elementary step CHCHCCHO* + * → CHCHCCH* + O* on Cu(111) by optB88-vdW//rev-vdW-DF2 (remark: not checked against measurements) -> reaction energy with each species adsorbed separately 0.95 eV